First-principles data

When ordered CaSe<sub>0.5</sub>Te<sub>0.5</sub> [P4/mmm, tetragonal] is calculated with N12, the ΔE<sub>f</sub> is -1.61 eV per atom. We ran r2SCAN meta-GGA on Ga<sub>2</sub>InP<sub>3</sub> [I-4m2, tetragonal] ((001) in-plane biaxial strain of -1.2%) and found that its lowest Γ-point phonon frequency excluding acoustic modes (imaginary reported as negative) is 75.82 cm-1, its orientation-averaged phonon thermal conductivity at 300 K is 52.18 W/(m·K), its lattice thermal conductivity perpendicular to the c axis at 300 K is 59.02 W/(m·K) and its average κ<sub>L</sub> at 300 K (isotopically pure) is 54.73 W/(m·K).